Hf2NbMoC4 (R3m) by r2SCAN → calculated band gap 0.00 eV
MgLu₂TiO₆ (P2₁/c, no. 14) by PBEsol → formation energy -3.33 eV per atom
double perovskite Ca₂CoTeO₆, neutral Ca_Co, supercell of 40 atoms by HSE06 → mean outward shift of the defect site's first shell of neighbours 0.092 Å, largest shift of a host atom 0.128 Å
Sc4Ge2O (I4/mmm), (100) surface, 8.3 Å film by HSE06 → work function 3.29 eV